Simulation summary

Q: What does r2SCAN give for GaTa2C MAX phase (ISPIN = 1)?
A: The formation energy is -0.58 eV per atom.

Q: What does r²SCAN+rVV10 give for the Hf3Ge(130) surface (P42/n)?
A: The work function is 3.77 eV.

Q: What does HSE06 give for Na2CN2 (C2/m)?
A: The calculated least direct gap is 4.87 eV.

Q: What does r2SCAN give for Y3Te2 (R-3m)?
A: The shear modulus is 30 GPa and the Young's modulus is 76 GPa.